With PBEsol on HSE06 geometries, we obtain for Pd on Si's site in zinc-blende SiGe in F-43m (an ordered alloy, charge +1, spin 1/2, about C3v symmetry, nucleus: Pd with 4 Ge at 2.43 to 2.45 Å, part of the defect, 2.43 Å from the atom with the most spin) (remark: sensitive to the k-mesh) a net spin on the atom (in its Voronoi cell) of 0.171 electrons. With r²SCAN+rVV10, we obtain for α-quartz SiO2(0001) with 9.7 F per nm², after adsorbing 2.8 HF per nm² (1.44 nm² cell) (remark: a rebuilt layer, which a real surface needn't reach) a mean Bader charge (added F bonded to 1 Si) of -0.86 e and a mean F-Si bond length (added F bonded to 1 Si) of 1.569 Å.